cyclo[C(CH3)(SiI2)CHCHCHCH] adsorbed on Sc/Si-terminated ScSi(010) (axes c < a < b) was studied in RPBE//rev-vdW-DF2 (remark: the same calculation in rev-vdW-DF2 missed its lab check; a pose with a barely broken bond is lower; some starts fell apart, so it may be short-lived), where its formation energy (against CH4(g), SiH4(g), HI(g) and H2(g)) equals 5.45 eV.

one Ta atom on free-standing monolayer 1H-WS2 with one W vacancy (where it lands) was studied in r2SCAN+rVV10, where its Bader charge of Ta equals 1.85 e, its Hirshfeld moment of Ta equals 0.09 μB, its net spin moment equals 1 μB, its shortest Ta-S distance equals 2.43 Å and its shortest Ta-W distance equals 3.16 Å.

decomposition of adsorbed RhCl(CO)2 to adsorbed RhCl(CO) and adsorbed CO on Rh(111) with 9.9 preadsorbed Si atoms per nm² (lateral cell area: 1.01 nm²) was studied in r2SCAN+rVV10//rev-vdW-DF2 (remark: the same calculation in rev-vdW-DF2 missed its lab check on clean surfaces' barriers; a pose with a barely broken bond is lower; an adsorbed state may be short-lived; it may split as it lands; the slab's lower magnetic state isn't used), where its activation barrier from the adsorbed reactant equals 0.52 eV.

Within RPBE, substitutional Si at the Al site of the Σ5 (310)[001] symmetric tilt grain boundary in CsCl-type NiAl (one solute per 0.78 nm² of boundary area) (remark: not checked against measurements) is found to have a segregation energy from a substitutional site in bulk NiAl (negative if bound) (most stable site) of -0.25 eV.

Within DFT-PBEsol, monoclinic Bi9I2 (P2_1/m) (r2SCAN-optimized geometry with lattice parameters b < a < c) (remark: without dispersion, so weakly bound layers or chains may lie too far apart) is found to have a mean Fermi velocity of 5.06 ×10⁵ m/s.

Within DFT-r2SCAN, a Ga atom (neighbours O at 1.82, 1.83 and 1.83 Å; H at 1.54 Å; nearest metal Ga at 2.87 Å; 1.54 Å from the defect) at an O vacancy holding two H (charge 0; as two H on metals; the missing O was bonded to 1 In and 2 Ga; nearest metals Ga at 1.9 Å, Ga at 2.0 Å, In at 2.3 Å, In at 3.2 Å and Ga at 3.2 Å) in amorphous In-Ga mixed oxide with a molar In-to-Ga ratio of 3:1 (remark: such values missed their lab check; a learned potential made the glass) is found to have a quadrupole coupling C_Q of ⁷¹Ga of -12.4 MHz and a field-gradient asymmetry η of 0.22.

Within r2SCAN-D4//PBE0-D3(BJ), the gas-phase reaction TeMeF → TeMe + F (remark: spin-orbit coupling is treated only roughly) is found to have a bond dissociation enthalpy at 298 K of 346.9 kJ/mol.

Within r2SCAN+rVV10, a Si atom (in F3Si; bonded to 3 F, and to Mo of the surface) of reacted SiF4 (split into F3Si (on Mo) and F (on Mo)) on clean Mo(110) (surface coverage 0.89 nm⁻²) (remark: other products may be lower) is found to have a shortest bond length Si-F of 1.59 Å, a longest bond length Si-F of 1.66 Å, a bond length Si-Mo (to the surface) of 2.48 Å and a height above the adsorbate-free surface's top heavy atom of 2.2 Å.

An O atom (bonded to 1 In and 3 Zn; 3.88 Å from the defect) at an O vacancy (charge +2; the missing O was bonded to 1 In, 1 Ga and 1 Zn; nearest metals In at 2.2 Å, Ga at 2.4 Å, Zn at 2.7 Å, Zn at 2.8 Å and In at 3.2 Å) in InGaZnO4 with an amorphous structure was studied in DFT-r2SCAN (remark: such values missed their lab check; a learned potential made the glass), where its quadrupole coupling C_Q of ¹⁷O equals -1.27 MHz and its field-gradient asymmetry η equals 0.65.

Within r2SCAN+rVV10, a vacuum-separated ZrO2 (110) slab containing 8 cation planes and constructed from the non-centrosymmetric orthorhombic structure (space group Pca2_1) (polar axis [001], 1 added O (peroxo) per side per 37 Å² cell) (remark: not checked against measurements) is found to have a polar displacement in the film's middle as a share of the bulk's (along the bulk's direction) of 89 %, a polar displacement of the cations relative to the anions in the film's middle (in-plane magnitude) of 0.257 Å and a polar displacement of the cations relative to the anions in the film's middle (out-of-plane magnitude) of 0.000 Å.

Within transition-state theory on r2SCAN+rVV10, the reaction [C6H6N]H* + Hf(NMe2)4 → [C6H6N]Hf(NMe2)3* + HNMe2 (Hf(NMe2)4 = tetrakis(dimethylamido)hafnium) at a full inhibitor layer of aniline (bound by aniline → aniline*; 1.8 per nm²) on bare Pt(111) (1.67 nm² cell, gas at 10 Pa) (remark: not checked against measurements; with estimated vibrations) is found to have a log10 of the net rate per site in s⁻¹, ignoring competing reactions (150 °C) of 1.4, a log10 of the net rate per site in s⁻¹, ignoring competing reactions (250 °C) of 0.0 and a log10 of the net rate per site in s⁻¹, ignoring competing reactions (350 °C) of -1.0.

The N_O-Na_Mg associate in MgO (charge +3, C1 symmetry, local vibrational mode: the 3rd highest of 3, mainly a stretch of Mg-N) was studied in HSE06 at r2SCAN's lattice (remark: its lab check passed, but had no case like this; may lie within the host's longitudinal optical band), where its harmonic wavenumber equals 734 cm-1.

substitutional Sb at the Ni site 0.3 Å below the Ni/Si-terminated NiSi(111) surface (lattice constants ordered b < a < c, antimony displaced from the site upon relaxation) was studied in RPBE on rescaled rev-vdW-DF2 geometries (remark: the same calculation in rev-vdW-DF2 missed its lab check on pure metals; reference state: metastable, as a structure with a displaced host atom lies over 1 eV lower), where its segregation energy (from the like site 4.0 Å deep, negative if this site is favored) equals -3.66 eV.

(dimethylamino)trimethylsilane adsorbed on Co(0001), with a full layer of H in fcc hollows (0.84 nm² cell) was studied in r2SCAN+rVV10 (remark: not checked against measurements), where its molecular adsorption energy (negative if bound) equals -0.64 eV.

Within r2SCAN+rVV10, a vacuum-separated Hf0.5Zr0.5O2 (011) slab containing 8 cation planes and constructed from the non-centrosymmetric orthorhombic structure (space group Pca2_1) (polar axis c, Hf and Zr in alternate planes, with 1 × (O replaced by NH) on each face per 37 Å² cell, faces named by its polarization as cut) (remark: not checked against measurements; the film left that phase as it relaxed, and what it became depends on the search) is found to have a mean cation Bader charge in cation layer 7 (counted from the polarization's positive face) of 2.62 e and a mean cation Bader charge in cation layer 8 (counted from the polarization's positive face) of 2.59 e.

Within DFT-r2SCAN, lithium interstitial at a coherent twin boundary (CTB) lying on (111) in cubic InAs (F-43m) (rotation-type twin, total supercell charge +1) is found to have a Bader charge of Li (on the lowest site in the fault) of 0.88 e, a distance from Li to its nearest atom (on the lowest site in the fault) of 2.638 Å, a Bader charge of Li (far from the fault) of 0.88 e and a distance from Li to its nearest atom (far from the fault) of 2.639 Å.

electron ionization of gaseous ZrF(OH)3 with neutral loss of ZrF(OH)2 to leave OH⁺ and 2 free electrons was studied in B2GP-PLYP-D3(BJ)//ωB97X-D3(BJ) (remark: not checked against measurements), where its thermochemical threshold energy at 0 K equals 18.38 eV.

the aqueous conversion of [Co(C4H5NO4)(H2O)3] (octahedral, quartet, ligand bound by 1 amine N and 2 carboxyl O) to [Co(C4H5NO4)(H2O)4] (octahedral, quartet, ligand bound by 1 amine N and 1 carboxyl O) (balanced by liquid water; ligand, in any protonation state: iminodiacetate) was studied in PBE0-D3(BJ)/SMD//B3LYP-D4 with no outer waters (remark: not checked against measurements), where its standard Gibbs energy change at 25 °C equals 34.6 kJ/mol.

Within DFT-HSE06, hexagonal SrAg5 (P6/mmm) (r²SCAN geometry) is found to have a ballistic conductance per area (across the (0001) plane) of 0.759 ×10¹⁵ S/m², a ballistic conductance per area (across the (10-10) plane) of 0.534 ×10¹⁵ S/m², a ballistic conductance per area (across the (11-20) plane) of 0.546 ×10¹⁵ S/m² and a ballistic conductance per area (across the (10-11) plane) of 0.701 ×10¹⁵ S/m².

gaseous C6HF5 (name: pentafluorobenzene) was studied in binary-encounter-Bethe (BEB) theory on Hartree-Fock orbitals with an ωB97M-V threshold, where its peak total electron-impact ionization cross section equals 13.3 Å².

gaseous MoCl(PMe3)2 (name: chlorobis(trimethylphosphine)molybdenum) was studied in binary-encounter-Bethe (BEB) theory on Hartree-Fock orbitals with an ωB97M-V threshold (remark: not checked against measurements; Hartree-Fock's electronic state may differ from DFT's), where its total electron-impact ionization cross section at 50 eV equals 32.5 Å², its total electron-impact ionization cross section at 70 eV equals 33.8 Å², its total electron-impact ionization cross section at 100 eV equals 32.4 Å², its total electron-impact ionization cross section at 200 eV equals 25.1 Å², its total electron-impact ionization cross section at 500 eV equals 14.4 Å² and its total electron-impact ionization cross section at 1000 eV equals 8.69 Å².

orthorhombic Cs2Cu5Se4 (Cmcm) (r²SCAN meta-GGA geometry, axes labelled b, c, a from longest to shortest) was studied in HSE06 + Boltzmann transport with a constant mean free path (remark: the same calculation in r2SCAN missed its lab check; a component's sign depends on the scattering that is assumed; so anisotropic that a polycrystal's value can lie far from the mean; numerically unsure, as it hardly conducts in one direction), where its ordinary weak-field Hall coefficient at 295 K (negative if electron-like) (field along a) equals 936 ×10⁻¹⁰ m³/C, its ordinary weak-field Hall coefficient at 295 K (negative if electron-like) (field along b) equals 12.9 ×10⁻¹⁰ m³/C, its ordinary weak-field Hall coefficient at 295 K (negative if electron-like) (field along c) equals 13.0 ×10⁻¹⁰ m³/C and its ordinary weak-field Hall coefficient at 295 K (negative if electron-like) (averaged over directions) equals 321 ×10⁻¹⁰ m³/C.

Within scalar-relativistic CCSD(T), a single gas-phase pair of neutral As and Y atoms (lowest electronic state found, unrestricted calculation) (remark: less sure, as one determinant describes the pair poorly; unlike r2SCAN's) is found to have a net number of unpaired spins (1.4 Å apart) of 0.00.

The band of the C-C stretch of CH2 bonded to C and Si (mixed with the rock of CH3 bonded to C; C-C stretch of CH3 bonded to C; the lower in wavenumber of 2 such; one mode per cell) at the reacting site after the step O-H* + Si(nPr)(OMe)3 → O-Si(nPr)(OMe)2* + MeOH on α-cristobalite SiO2(101) with 4.9 single silanols per nm² (1.6 nm² cell) was studied in DFT-PBEsol (remark: the product may have lower forms), where its mean length of the stretching bonds equals 1.533 Å.